Relaxed structures from a DFT study of K on Al's site in Al4Sb3As (P-43m)

They can include metastable forms and reference structures, such as a clean host or a free molecule. Learned potentials proposed many of the starting structures, and made any amorphous part.

A periodic cell (Al23As6KSb18, charge -1, atomic moments summing to 0.5 μB), relaxed in r2SCAN+rVV10:
48
Lattice="-6.0351 -6.0351 6.0351 -6.0351 6.0351 6.0351 -6.0351 0 -12.0703" pbc="T T T"
Sb -9.004 0.038 -9.068
Al -7.463 1.56 -7.496
Al -10.49 -1.429 -7.408
As -6.029 0.098 -6.061
As -12.025 0.003 -6.007
Sb -9.062 3.072 -5.995
Sb -8.927 -2.918 -5.92
K -11.074 -5.048 -5.103
Al -7.396 -1.344 -4.575
Al -10.597 1.464 -4.568
Al -13.403 -1.45 -4.477
Sb -3.114 0.043 -3.105
Sb -6.017 -2.982 -2.99
Sb -9.013 0.048 -2.989
Sb -12.032 3.064 -3.033
Sb -11.922 -2.946 -2.883
Sb -15.033 0.014 -2.927
Al -4.544 -1.461 -1.446
Al -7.461 1.496 -1.433
Al -13.483 1.57 -1.381
Al -10.599 4.663 -1.438
Al -10.578 -1.341 -1.349
As -6.014 -0.016 -0.041
Sb -9.074 3.031 0.011
Sb -8.991 -2.94 0.062
As -12.054 0.082 0.06
Al -10.66 -4.497 1.391
Al -4.541 1.381 1.362
Al -7.407 -1.418 1.511
Al -13.531 -1.348 1.498
Al -10.603 1.477 1.509
Al -7.506 4.567 1.48
Sb -6.016 2.885 2.906
Sb -12.056 -2.953 3.04
Sb -5.956 -2.989 3.087
Sb -9.02 0.012 3.055
Sb -14.99 0.101 3.168
Al -7.58 -4.565 4.476
Al -4.604 4.463 4.464
Al -10.577 -1.434 4.641
Al -7.447 1.446 4.627
Al -13.434 1.5 4.7
As -6.747 5.345 5.305
Sb -8.981 -2.987 6.089
As -12.063 -0.033 6.107
Sb -9.147 2.893 6.07
Al -7.58 4.485 7.457
Al -10.643 1.364 7.573

A periodic cell (Al47As12KSb36, charge -2), relaxed in r2SCAN+rVV10:
96
Lattice="6.0351 12.0703 6.0351 6.0351 6.0351 -12.0703 -6.0351 12.0703 -6.0351" pbc="T T T"
Sb 0.009 15.11 -15.094
Sb 3.021 18.216 -15.078
Sb 3.016 24.108 -15.087
Al 1.52 16.709 -13.558
Al 4.597 13.486 -13.507
Al 4.583 19.539 -13.52
Sb 3.056 9.028 -12.054
As 6.036 12.022 -12.066
Sb 2.999 15.053 -12.095
As -0.002 18.106 -12.105
Sb 3.023 21.135 -12.07
Al 1.438 13.492 -10.656
Al 4.566 16.631 -10.654
Al -1.439 16.666 -10.653
Al 1.44 19.552 -10.657
Al 4.579 22.695 -10.616
Al 4.64 10.576 -10.536
Sb 3.052 6.035 -9.061
Sb 2.978 12.044 -9.075
Sb -0.016 15.046 -9.111
Sb 6.001 15.049 -9.072
Sb 3.012 18.093 -9.081
Sb 6.042 21.116 -9.06
Sb 6.143 9.073 -9.004
Sb -3.026 12.07 -9.017
Sb 3.006 24.135 -9.042
Al 1.442 16.606 -7.551
Al 4.624 7.565 -7.517
Al 1.415 10.632 -7.474
Al 4.546 13.487 -7.496
Al 7.462 16.615 -7.505
Al 4.591 19.538 -7.509
Al 1.44 22.674 -7.487
Al 7.507 22.663 -7.473
Al 4.596 25.598 -7.497
Al 7.444 10.649 -7.443
Al -1.48 13.596 -7.442
As 0.032 18.071 -6.122
Sb 3.043 21.119 -6.052
As 6.023 24.112 -6.058
Sb 2.958 9.017 -6.049
Sb -3.024 9.073 -6.025
As 5.947 12.034 -6.005
As -0.037 12.069 -6.031
Sb 8.907 14.934 -6.033
Sb 3.001 15.072 -6.043
As 6.029 18.081 -6.049
Sb 3.008 27.139 -6.033
Sb -2.962 15.118 -5.926
K -5.123 13.028 -5.14
Al 1.482 19.466 -4.705
Al 1.416 7.46 -4.597
Al 4.519 10.573 -4.59
Al 7.366 13.43 -4.556
Al 1.413 13.517 -4.591
Al 10.487 16.51 -4.643
Al 4.582 16.637 -4.595
Al -1.403 16.69 -4.621
Al 7.489 19.529 -4.603
Al 4.578 22.701 -4.572
Al -1.492 10.674 -4.51
Sb 0.003 20.967 -3.164
Sb 2.995 6.011 -3.055
Sb 0.018 2.993 -2.976
Sb -0.027 9.017 -3.036
Sb 6.025 9.037 -3.032
Sb 2.989 12.06 -3.019
Sb -0.001 15.099 -3.008
Sb 6.018 15.082 -2.994
Sb 3.028 18.1 -3.028
Sb 6.037 21.104 -3.027
Al 1.394 22.543 -1.586
Al 4.573 7.453 -1.486
Al 1.416 10.595 -1.469
Al 1.455 16.659 -1.456
Al 7.497 16.664 -1.458
Al -1.468 19.538 -1.467
Al 1.534 4.543 -1.392
Al 4.564 13.504 -1.442
Al 4.574 19.563 -1.44
Sb 2.996 9.014 -0.032
As -0.032 12.042 -0.032
As 6.022 12.047 -0.003
Sb 3.012 15.082 0.008
As -0.004 18.1 -0.003
As 6.014 18.078 -0.011
Al 1.44 7.443 1.442
Al 4.567 10.579 1.427
Al 1.369 13.507 1.368
Al 1.441 19.556 1.442
Al 7.47 13.495 1.456
Al 4.601 16.628 1.472
Sb 2.887 12.034 2.886
Sb 3.015 18.092 3.013
Al 4.451 13.447 4.451
As 5.272 11.287 5.271

A periodic cell (Al47As12KSb36, atomic moments summing to 1 μB), relaxed in r2SCAN+rVV10:
96
Lattice="6.0351 12.0703 6.0351 6.0351 6.0351 -12.0703 -6.0351 12.0703 -6.0351" pbc="T T T"
Sb 3.037 12.052 -15.065
Sb 0.03 15.086 -15.066
Al 1.535 16.748 -13.63
Al 4.603 13.501 -13.498
Sb 3.079 8.989 -12.053
As 0.041 12.053 -12.058
Sb 3.031 15.128 -12.122
As 6.03 18.103 -12.072
As 6.066 12.031 -12.037
Sb -2.995 15.062 -12.047
As 0.066 18.054 -12.038
Sb 3.073 21.098 -12.028
As 6.057 24.119 -12.046
K 6.998 8.288 -11.09
Al 1.462 13.568 -10.681
Al 4.509 10.683 -10.582
Al -1.43 16.645 -10.619
Al 4.605 16.647 -10.629
Al 7.461 19.548 -10.642
Al 1.472 19.552 -10.6
Al 4.619 22.684 -10.584
Al 7.497 25.583 -10.603
Sb 0.034 15.082 -9.056
Sb 8.997 18.061 -9.107
Sb 0.021 9.026 -9.027
Sb 2.957 12.143 -9.021
Sb 6.037 15.064 -9.046
Sb 3.052 18.093 -9.042
Sb 0.033 21.122 -9.027
Sb 6.069 21.107 -9.018
Sb 3.048 24.138 -9.023
Sb 5.662 9.417 -8.533
Al 1.452 10.607 -7.464
Al -1.342 13.386 -7.513
Al 1.488 16.648 -7.475
Al 7.489 16.627 -7.471
Al 10.596 19.381 -7.505
Al 4.62 19.534 -7.463
Al 1.48 22.695 -7.457
Al 4.631 25.583 -7.467
Al 4.556 7.352 -7.373
Al 4.604 13.52 -7.449
Al 7.534 22.661 -7.45
Al 7.549 10.715 -7.297
Sb -2.509 15.44 -6.395
As 11.938 17.855 -6.162
As 0.009 6.017 -5.989
Sb 3.011 9.043 -5.996
Sb -3.001 9.051 -6
As 0.032 12.017 -5.97
Sb 9.011 15.007 -6.032
Sb 3.042 15.088 -6.001
As 6.067 18.086 -6.009
As 0.114 18.163 -6.04
Sb 3.086 21.143 -6.029
As 6.029 12.13 -5.917
Al 1.385 7.529 -4.566
Al 1.47 13.517 -4.565
Al 10.607 16.556 -4.631
Al 4.612 16.661 -4.552
Al 7.513 19.533 -4.553
Al 1.537 19.575 -4.592
Al 4.633 22.698 -4.558
Al 4.594 10.613 -4.546
Al -1.557 10.711 -4.498
Al 7.477 13.541 -4.494
Al -1.264 16.749 -4.522
Sb -3.162 12.338 -3.164
Sb 3.046 6.103 -3.073
Sb 0 21.043 -3.056
Sb 0.014 2.952 -2.951
Sb -0.053 9.09 -2.997
Sb 3.025 12.057 -2.983
Sb 0.042 15.064 -2.963
Sb 9.086 18.044 -3.018
Sb -3.008 18.058 -3.007
Sb 3.045 18.104 -2.984
Sb 3.01 24.08 -2.982
Sb 6.038 15.108 -2.946
Al 1.486 4.643 -1.52
Al -1.483 13.449 -1.484
Al 1.403 22.59 -1.46
Al 4.62 7.484 -1.431
Al 1.44 10.613 -1.428
Al 4.603 13.5 -1.413
Al 1.485 16.649 -1.414
Al 7.508 16.663 -1.398
Al -1.436 19.517 -1.435
Al 4.601 19.549 -1.399
Sb 3.024 9.03 0.002
As 6.058 12.051 0.032
Sb 3.05 15.072 0.038
Al 1.472 7.467 1.471
Al 4.599 10.593 1.456
Al 7.511 13.5 1.479
Al 4.618 16.626 1.504

A periodic cell (Al47As12KSb36, charge +2), relaxed in r2SCAN+rVV10 with forces of up to 0.11 eV/Å left:
96
Lattice="6.0351 12.0703 6.0351 6.0351 6.0351 -12.0703 -6.0351 12.0703 -6.0351" pbc="T T T"
Sb 3.376 17.437 -14.412
Al 1.035 16.737 -13.534
Al 4.656 19.533 -13.337
Sb 3.138 15.344 -12.263
As 6.03 6.064 -12.052
Sb 3.033 9.064 -12.069
As 0.016 12.109 -12.121
Sb 3.003 21.164 -12.085
As 5.906 12.161 -11.972
As -0.123 18.254 -12.031
Al 1.504 13.509 -10.743
Al -1.423 16.646 -10.663
Al 4.678 16.76 -10.595
Al 1.467 19.604 -10.615
Al 4.59 22.714 -10.63
Al 4.617 10.521 -10.523
Sb 6.269 8.962 -9.195
Sb 0.188 15.149 -9.171
Sb 3.04 6.055 -9.084
Sb 3.023 12.082 -9.077
Sb 3.063 18.172 -9.06
Sb 6.054 21.161 -9.059
Sb 2.995 24.138 -9.075
Sb 5.924 27.139 -9.141
Sb 9.031 12.085 -9.046
Sb 6.021 15.091 -9.048
Sb 9.065 18.107 -9.037
Al -1.36 13.579 -7.681
Al 4.625 7.615 -7.638
Al 1.37 10.649 -7.46
Al 7.403 10.615 -7.523
Al 4.579 13.523 -7.475
Al 1.537 16.719 -7.483
Al 7.467 16.679 -7.488
Al 4.626 19.607 -7.474
Al 1.44 22.727 -7.477
Al 7.508 22.7 -7.487
Al 4.542 25.592 -7.509
Al 10.618 19.49 -7.43
Sb -2.7 15.769 -6.705
Sb 3.009 3.047 -6.051
Sb 3.046 9.062 -6.071
Sb 9.011 15.078 -6.065
As -0.083 12.137 -5.999
As 6.028 12.08 -6.037
Sb 3.027 15.101 -6.023
As 6.033 18.127 -6.037
As 0.155 18.205 -6.026
Sb 3.074 21.208 -6.048
K -3.451 13.301 -4.799
Al 10.583 16.708 -4.714
Al 1.524 7.376 -4.633
Al -1.35 10.431 -4.555
Al 4.582 10.648 -4.6
Al 1.445 13.543 -4.588
Al 7.468 13.528 -4.603
Al 4.603 16.684 -4.583
Al -1.393 16.849 -4.637
Al 1.569 19.637 -4.567
Al 7.494 19.569 -4.602
Al 4.613 22.766 -4.57
Sb -0.133 15.042 -3.089
Sb 0.199 8.95 -3.004
Sb 6.033 9.087 -3.025
Sb 3.024 12.097 -3.03
Sb 6.049 15.104 -3.029
Sb 3.017 18.093 -2.995
Sb 0.023 21.116 -3.045
Sb 6.027 21.137 -3.032
Sb 2.975 24.156 -3.002
Sb 3.156 5.915 -2.852
Al -1.432 7.491 -1.515
Al 4.599 13.552 -1.461
Al 1.354 16.657 -1.497
Al 7.496 16.694 -1.489
Al -1.46 19.588 -1.473
Al 1.045 4.649 -1.434
Al 4.675 7.537 -1.381
Al 1.524 10.648 -1.42
Al 4.578 19.58 -1.446
Al 1.325 22.737 -1.433
Sb 2.991 15.125 -0.071
Sb 3.059 9.065 0.031
As 6.03 12.1 0.002
As -0.025 18.127 -0.024
As 6.043 18.108 -0.016
Sb 2.984 21.161 -0.028
As 0.162 12.113 0.088
Al 7.486 13.552 1.434
Al 4.537 16.694 1.386
Al 1.44 19.569 1.414
Al 1.463 7.522 1.459
Al 4.612 10.656 1.469
Al 1.547 13.59 1.504
Sb 5.915 15.061 2.952
Sb 3.003 18.134 2.994

A periodic cell (Al47As12KSb36, charge -1, atomic moments summing to 0.5 μB), relaxed in r2SCAN+rVV10:
96
Lattice="6.0351 12.0703 6.0351 6.0351 6.0351 -12.0703 -6.0351 12.0703 -6.0351" pbc="T T T"
Sb 3.016 12.083 -15.055
Sb 0.017 15.114 -15.053
Al 1.525 16.768 -13.591
Al 4.54 19.539 -13.556
Al 4.577 25.616 -13.492
As 0.011 12.078 -12.053
Sb 3.031 15.144 -12.115
As 0.029 18.135 -12.095
Sb 3.033 21.161 -12.075
As 6.042 24.162 -12.053
Sb 3.049 9.056 -12.027
As 6.025 12.082 -12.033
Sb -3.009 15.092 -12.043
Al 1.498 13.541 -10.678
Al 7.419 19.565 -10.684
Al -1.417 16.691 -10.649
Al 4.601 16.68 -10.639
Al 1.465 19.585 -10.642
Al 4.591 22.711 -10.608
Al 7.482 25.613 -10.6
Al 4.651 10.59 -10.517
Sb 8.938 18.089 -9.153
Sb 6.21 9.026 -9.107
Sb 3.007 12.091 -9.068
Sb 0.048 15.097 -9.104
Sb 6.028 15.09 -9.052
Sb 3.042 18.135 -9.062
Sb 0.021 21.153 -9.053
Sb 3.041 6.055 -9.014
Sb 0.015 9.051 -9.021
Sb -3.041 12.07 -8.971
Sb 9.045 12.094 -9.019
Sb 6.051 21.135 -9.045
Sb 3.025 24.161 -9.036
Al 10.468 19.48 -7.552
Al 4.678 7.571 -7.544
Al 7.43 10.627 -7.478
Al 1.457 10.653 -7.473
Al -1.357 13.515 -7.491
Al 4.58 13.52 -7.485
Al 7.485 16.644 -7.469
Al 1.486 16.663 -7.513
Al 4.612 19.57 -7.475
Al 1.463 22.718 -7.466
Al 4.606 25.607 -7.464
Al 7.5 22.684 -7.448
As 11.491 17.533 -6.524
Sb -2.534 15.574 -6.326
Sb 3.035 9.058 -6.067
As 0.12 18.177 -6.078
As -0.005 6.027 -6.004
Sb -3.009 9.08 -5.998
As 0.012 12.069 -5.992
As 5.983 12.055 -6.018
Sb 8.955 15.005 -5.989
Sb 3.037 15.109 -6.032
As 6.049 18.109 -6.023
Sb 3.084 21.186 -6.029
K -4.669 13.502 -5.649
Al 1.447 7.524 -4.624
Al 4.557 10.622 -4.58
Al 7.406 13.463 -4.563
Al 1.463 13.553 -4.582
Al 10.52 16.566 -4.553
Al 4.607 16.667 -4.568
Al 1.55 19.569 -4.639
Al 7.501 19.551 -4.569
Al -1.497 10.698 -4.486
Al -1.257 16.852 -4.482
Al 4.616 22.734 -4.529
Sb 3.039 6.091 -3.068
Sb -3.082 12.258 -3.11
Sb -0.002 21.016 -3.12
Sb 0.007 9.057 -3.032
Sb 3.021 12.093 -2.999
Sb 0.038 15.104 -2.977
Sb 6.046 15.099 -2.986
Sb 3.043 18.118 -2.998
Sb 0.006 2.989 -2.939
Al 1.445 4.687 -1.466
Al 4.616 7.509 -1.455
Al 1.435 10.637 -1.456
Al 1.371 22.549 -1.507
Al -1.429 7.505 -1.44
Al 4.595 13.536 -1.421
Al 1.477 16.683 -1.415
Al 7.498 16.681 -1.422
Al 4.59 19.57 -1.406
Sb 3.026 9.062 -0.018
As -0.029 12.088 -0.045
As 6.045 12.08 0.029
Sb 3.039 15.1 0.039
Al 1.464 7.503 1.45
Al 4.585 10.622 1.455
Al 7.495 13.528 1.485
Al 4.602 16.661 1.51

A periodic cell (Al47As12KSb36, charge +1, atomic moments summing to 0.5 μB), relaxed in r2SCAN+rVV10:
96
Lattice="6.0351 12.0703 6.0351 6.0351 6.0351 -12.0703 -6.0351 12.0703 -6.0351" pbc="T T T"
Sb 3.347 17.738 -14.665
Al 1.331 16.609 -13.444
Al 4.676 19.615 -13.424
Sb 3.06 9.058 -12.052
As 0.042 12.084 -12.057
Sb -2.984 15.105 -12.066
Sb 3.044 15.114 -12.058
As 0.003 18.185 -12.079
Sb 3.037 21.183 -12.075
As 5.91 12.177 -11.983
Al -1.333 16.636 -10.684
Al 1.591 13.416 -10.639
Al 4.631 16.701 -10.635
Al 1.497 19.593 -10.632
Al 4.616 22.724 -10.615
Al 4.662 10.511 -10.51
Sb 6.303 8.939 -9.168
Sb 0.22 15.112 -9.169
Sb 3.057 6.047 -9.059
Sb 9.044 12.091 -9.058
Sb 6.037 15.104 -9.055
Sb 3.086 18.164 -9.066
Sb 0.049 21.174 -9.071
Sb 6.079 21.155 -9.053
Sb 6.004 27.173 -9.087
Sb 0.023 9.054 -9.034
Sb 3.075 11.983 -8.976
Sb -3.049 12.082 -9.014
Sb 3.045 24.16 -9.044
Al -1.332 13.606 -7.702
Al 4.687 7.56 -7.606
Al 7.434 10.617 -7.516
Al 4.615 13.521 -7.474
Al 1.548 16.707 -7.5
Al 7.488 16.669 -7.481
Al 4.644 19.601 -7.474
Al 1.479 22.735 -7.47
Al 7.518 22.696 -7.459
Al 4.62 25.599 -7.477
Al 1.433 10.593 -7.413
Al 10.604 19.472 -7.441
Sb -2.644 15.862 -6.77
As 0.017 6.018 -6.025
Sb 3.083 8.981 -6.011
Sb -3.036 9.088 -6.048
As 6.053 12.077 -6.027
As -0.038 12.153 -6.044
Sb 3.063 15.113 -6.036
Sb 9.026 15.066 -6.046
As 6.061 18.129 -6.03
As 12.011 18.072 -6.04
As 0.192 18.231 -6.047
Sb 3.099 21.204 -6.036
K -3.565 13.414 -5.084
Al 10.596 16.665 -4.659
Al -1.356 16.895 -4.657
Al 1.483 7.384 -4.57
Al -1.373 10.559 -4.608
Al 4.6 10.643 -4.597
Al 7.491 13.514 -4.583
Al 1.467 13.562 -4.611
Al 4.629 16.684 -4.579
Al 1.591 19.639 -4.567
Al 7.517 19.567 -4.582
Al 4.634 22.748 -4.543
Sb -0.072 15.112 -3.119
Sb 0.022 21.108 -3.057
Sb -3.022 6.053 -3.025
Sb 0.109 9.017 -3.012
Sb 3.031 12.102 -3.04
Sb 6.074 15.105 -3.016
Sb 3.057 18.109 -2.992
Sb 3.224 5.926 -2.884
Al -1.478 7.538 -1.485
Al 4.609 13.549 -1.465
Al 1.398 16.68 -1.502
Al 7.523 16.68 -1.457
Al -1.447 19.581 -1.467
Al 1.049 4.65 -1.421
Al 4.711 7.568 -1.398
Al 1.503 10.66 -1.444
Al 4.601 19.579 -1.421
Al 1.331 22.707 -1.431
Sb 2.988 15.103 -0.065
Sb 3.057 9.074 0
As 0.094 12.1 0.036
As 6.05 12.103 0.001
As 0.002 18.13 -0.019
Al 1.472 7.532 1.45
Al 7.508 13.548 1.445
Al 4.531 16.673 1.4
Al 1.45 19.573 1.439
Al 4.616 10.65 1.453
Al 1.503 13.551 1.471
Sb 3.019 12.065 3.008
Sb 5.926 15.052 2.965

A periodic cell (Al23As6KSb18, charge -1, atomic moments summing to 0.5 μB), relaxed in r2SCAN+rVV10:
48
Lattice="-6.0351 -6.0351 6.0351 -6.0351 6.0351 6.0351 -6.0351 0 -12.0703" pbc="T T T"
Sb -8.964 -0.002 -9.128
Al -10.447 -1.47 -7.455
Al -7.5 1.437 -7.418
As -11.986 -0.004 -6.07
As -5.99 0.008 -6.067
Sb -9.044 3.027 -5.955
Sb -9.076 -3.03 -5.877
K -11.612 -4.611 -4.626
Al -7.443 -1.443 -4.637
Al -13.495 -1.344 -4.605
Al -4.611 1.489 -4.647
Al -10.631 1.449 -4.546
Sb -3.07 -0.013 -3.134
Sb -6.041 -2.986 -2.981
Sb -8.994 0.018 -3.033
Sb -15.065 0.064 -2.984
Sb -12.051 3.028 -2.989
Sb -12.356 -2.523 -2.529
Al -4.535 -1.466 -1.46
Al -7.445 1.463 -1.451
Al -10.515 4.627 -1.49
Al -10.494 -1.251 -1.257
Al -13.53 1.556 -1.35
Sb -8.984 -3.011 0.018
As -5.998 -0.03 -0.047
Sb -9.046 2.994 0.001
As -12.062 0.108 0.119
Al -4.527 1.381 1.356
Al -7.457 4.537 1.438
Al -13.541 -1.36 1.549
Al -7.425 -1.445 1.463
Al -10.601 1.507 1.532
Sb -5.956 2.914 2.909
Sb -12.04 -2.994 3.023
Sb -5.969 -2.988 3.047
Sb -9.004 0.005 3.028
Sb -15.131 0.148 2.996
Al -7.507 -4.652 4.439
Al -4.522 4.473 4.487
Al -10.555 -1.461 4.599
Al -13.497 1.394 4.585
Al -7.415 1.448 4.575
As -6.462 5.487 5.483
Sb -8.945 -3.045 6.027
As -12.055 -0.052 6.04
Sb -9.111 2.892 6.022
Al -7.513 4.434 7.41
Al -10.677 1.398 7.495

A periodic cell (Al23As6KSb18, charge +2), relaxed in HSE06:
48
Lattice="-6.0351 -6.0351 6.0351 -6.0351 6.0351 6.0351 -6.0351 0 -12.0703" pbc="T T T"
Sb -8.897 -0.158 -8.846
Al -7.376 1.625 -7.528
Sb -8.791 -2.289 -6.745
Sb -9.054 3.07 -6.079
As -6.049 0.204 -5.935
Al -7.537 -1.254 -4.616
Al -10.533 1.439 -4.65
Al -13.527 -1.527 -4.435
Sb -11.874 -3.113 -3.173
Sb -12.059 3.001 -3.185
Sb -6.201 -3.048 -3.123
Sb -3.022 -0.102 -3.018
Sb -9.133 0.002 -2.955
Al -13.507 1.492 -1.628
Al -10.796 -1.468 -1.475
Al -4.696 -1.492 -1.506
Al -7.425 1.418 -1.52
Al -11.049 4.664 -1.437
Sb -8.908 3.18 -0.163
Sb -9.074 -2.965 -0.078
As -6.07 -0.043 -0.01
As -0.025 0.026 0.024
As -12.181 0.079 0.019
K -15.536 1.245 1.238
Al -10.434 -4.579 1.45
Al -7.551 -1.444 1.418
Al -10.689 1.514 1.383
Al -13.428 -1.617 1.496
Al -4.648 1.353 1.469
Al -7.375 4.59 1.496
Sb -11.902 -3.084 3.035
Sb -6.206 -3.064 3.002
Sb -9.098 0.054 2.959
Sb -6.027 2.92 3.054
Sb -14.755 -0.695 3.724
Al -7.537 -4.703 4.64
Al -5.081 -1.386 4.637
Al -7.604 1.496 4.607
Al -4.735 4.594 4.638
Al -10.578 -1.452 4.655
Al -13.444 1.401 4.755
Sb -9.176 3.038 6.032
Sb -9.038 -3.092 6.124
As -11.946 0.018 6.154
As -6.225 0.105 6.156
Al -7.495 4.593 7.337
Al -10.583 1.491 7.593
Sb -9.126 -0.046 9.126

A periodic cell (Al23As6KSb18, charge +1, net moment 1 μB), relaxed in HSE06:
48
Lattice="-6.0351 -6.0351 6.0351 -6.0351 6.0351 6.0351 -6.0351 0 -12.0703" pbc="T T T"
Sb -8.862 -0.137 -8.892
Al -7.309 1.597 -7.548
Sb -8.709 -2.217 -6.817
Sb -9.02 3.029 -6.117
As -5.939 0.154 -6.027
K -9.586 -4.664 -5.052
Al -7.446 -1.227 -4.654
Al -10.522 1.436 -4.657
Al -13.522 -1.525 -4.429
Sb -11.842 -3.092 -3.182
Sb -11.952 3.061 -3.177
Sb -6.162 -3.013 -3.106
Sb -3.056 -0.057 -3.007
Sb -9.088 -0.007 -2.994
Sb -5.996 2.993 -2.974
Sb -15.142 -0.022 -2.94
Al -13.423 1.524 -1.676
Al -4.7 -1.463 -1.486
Al -10.755 -1.446 -1.488
Al -7.526 1.46 -1.446
Al -10.719 4.52 -1.336
Sb -9.102 -2.951 -0.027
As -6.108 -0.035 0.007
As -0.051 -0.029 -0.013
As -12.14 0.09 -0.007
Sb -9.089 2.962 0.071
Al -13.457 -1.528 1.416
Al -10.521 -4.544 1.484
Al -7.572 -1.437 1.463
Al -4.685 1.329 1.508
Al -10.659 1.404 1.519
Al -7.497 4.539 1.486
Sb -6.197 -3.069 3.016
Sb -9.125 -0.056 3.106
Sb -6.07 2.931 3.054
Sb -14.745 -0.411 3.459
Al -7.549 -4.699 4.646
Al -5.052 -1.397 4.647
Al -7.622 1.489 4.627
Al -4.71 4.562 4.62
Al -10.64 -1.521 4.73
Al -13.464 1.489 4.714
As -12.055 -0.008 6.149
Sb -9.206 3.025 6.054
Sb -9.053 -3.131 6.182
As -6.215 0.1 6.152
Al -7.476 4.543 7.341
Al -10.634 1.442 7.578

A periodic cell (Al23As6KSb18), relaxed in HSE06:
48
Lattice="-6.0351 -6.0351 6.0351 -6.0351 6.0351 6.0351 -6.0351 0 -12.0703" pbc="T T T"
Al -7.531 1.324 -7.378
Sb -8.532 -2.636 -6.458
As -12.05 -0.053 -6.013
As -5.906 0.02 -6.041
Sb -9.056 3.001 -5.982
K -11.016 -3.8 -4.949
Al -10.609 1.407 -4.571
Al -4.551 1.504 -4.586
Al -7.306 -1.375 -4.535
Sb -3.06 -0.049 -3.077
Sb -9.041 -0.053 -3.021
Sb -12.026 3 -3.023
Sb -6.041 3.001 -3.003
Sb -12.499 -2.609 -2.482
Al -13.392 1.315 -1.486
Al -10.509 4.623 -1.532
Al -4.56 -1.488 -1.438
Al -7.468 1.405 -1.444
Al -10.537 -1.379 -1.274
Sb -8.961 -3.048 0.018
As -6.012 -0.046 -0.003
Sb -9.043 2.992 -0.031
As -12.035 0.018 0.138
Al -4.575 1.433 1.393
Al -7.486 4.527 1.441
Al -7.449 -1.467 1.483
Al -10.586 1.503 1.506
Al -13.578 -1.411 1.557
Sb -2.974 -0.009 2.937
Sb -15.18 0.172 2.91
Sb -9.051 -0.034 3.025
Sb -6.043 2.917 2.973
Sb -6.062 -3.079 3.074
Sb -12.069 2.984 3.085
Al -4.579 -1.411 4.496
Al -7.496 -4.78 4.571
Al -10.605 -1.488 4.6
Al -13.532 1.323 4.571
Al -7.481 1.394 4.592
Al -4.651 4.46 4.576
As -6.131 5.802 5.943
Sb -8.994 -3.076 6.002
Sb -9.095 2.913 6.041
As -12.062 -0.058 6.059
Al -7.5 4.462 7.426
Al -7.584 -1.399 7.499
Al -10.674 1.422 7.5
Sb -9.134 -0.004 9.115

A periodic cell (Al23As6KSb18, charge -1, net moment 1 μB), relaxed in HSE06:
48
Lattice="-6.0351 -6.0351 6.0351 -6.0351 6.0351 6.0351 -6.0351 0 -12.0703" pbc="T T T"
Sb -9.04 0.058 -9.048
Al -7.424 1.574 -7.527
Sb -8.55 -2.519 -6.36
As -5.963 0.125 -6.076
As -12.103 0.008 -5.954
Sb -9.022 3.037 -5.997
K -10.675 -4.62 -5.573
Al -10.578 1.455 -4.586
Al -7.289 -1.257 -4.482
Al -13.479 -1.475 -4.413
Sb -3.117 -0.008 -3.081
Sb -11.897 -3.028 -3.033
Sb -9.051 0.012 -2.973
Sb -12.001 3.03 -3.004
Sb -15.135 -0.009 -2.915
Al -10.538 4.671 -1.472
Al -4.569 -1.489 -1.421
Al -10.647 -1.442 -1.401
Al -13.414 1.416 -1.446
Al -7.479 1.461 -1.421
Sb -8.992 -2.968 0.02
As -6.036 -0.039 -0.006
Sb -9.077 3.013 0.011
As -12.061 -0.007 0.091
Al -10.606 -4.502 1.414
Al -4.587 1.411 1.384
Al -7.459 -1.44 1.519
Al -10.612 1.46 1.489
Al -7.518 4.545 1.489
Al -13.568 -1.396 1.585
Sb -12.058 -3.014 3.048
Sb -15.126 0.16 3
Sb -6.052 2.902 2.961
Sb -6.051 -3.038 3.12
Sb -9.056 0.001 3.072
Sb -12.069 3 3.065
Al -7.628 -4.655 4.562
Al -10.622 -1.458 4.64
Al -4.616 -1.345 4.599
Al -13.532 1.399 4.625
Al -4.652 4.433 4.559
Al -7.502 1.458 4.651
As -6.603 5.461 5.59
Sb -9.023 -2.989 6.097
As -12.105 -0.044 6.098
Sb -9.161 2.911 6.122
Al -7.588 4.469 7.549
Al -10.701 1.377 7.565

A periodic cell (Al23As6KSb18, charge -2), relaxed in HSE06:
48
Lattice="-6.0351 -6.0351 6.0351 -6.0351 6.0351 6.0351 -6.0351 0 -12.0703" pbc="T T T"
Sb -8.99 0.058 -9.073
Al -7.429 1.617 -7.527
Al -10.478 -1.406 -7.421
As -6.016 0.095 -6.091
As -12.032 0.011 -6.004
Sb -9.036 3.07 -5.982
Sb -8.986 -2.903 -5.898
K -11.056 -5.109 -5.059
Al -7.409 -1.343 -4.601
Al -10.596 1.484 -4.566
Al -13.438 -1.415 -4.449
Sb -3.093 0.039 -3.119
Sb -6.033 -2.978 -2.992
Sb -11.906 -2.917 -2.964
Sb -9.017 0.042 -2.993
Sb -12.025 3.062 -3.003
Sb -15.056 0.05 -2.921
Al -4.532 -1.464 -1.46
Al -10.622 -1.342 -1.374
Al -7.461 1.491 -1.438
Al -13.511 1.601 -1.351
Al -10.533 4.655 -1.445
Sb -9 -2.943 0.015
As -6.011 -0.024 -0.041
Sb -9.069 3.002 0.036
As -12.076 0.075 0.08
Al -10.634 -4.522 1.369
Al -4.533 1.388 1.36
Al -7.434 -1.429 1.496
Al -10.615 1.467 1.522
Al -7.494 4.553 1.482
Al -13.527 -1.367 1.569
Sb -5.996 2.896 2.917
Sb -12.023 -2.998 3.03
Sb -5.979 -2.966 3.093
Sb -9.018 0.013 3.068
Sb -15.003 0.109 3.136
Al -7.566 -4.583 4.493
Al -4.596 4.474 4.492
Al -10.579 -1.45 4.635
Al -7.444 1.466 4.631
Al -13.451 1.459 4.67
As -6.763 5.312 5.305
Sb -8.975 -2.979 6.088
As -12.055 -0.036 6.11
Sb -9.152 2.897 6.081
Al -7.574 4.473 7.471
Al -10.666 1.382 7.583
